Simulation summary

HfMoC2 (space group P4/mmm) by GGA-PBEsol -> formation enthalpy -0.46 eV atom⁻¹
Ga₄Al₄P₃As₅ (space group Pm) by RPBE (remark: doubtful: it includes the strain energy of another functional's geometry) -> formation enthalpy -0.44 eV atom⁻¹
PbMgS₂ (space group R3m) by MACE-MPA-0 (machine-learned potential) -> formation enthalpy -0.85 eV atom⁻¹
PdPtGeSi (space group Pm) by r²SCAN -> formation enthalpy -0.52 eV atom⁻¹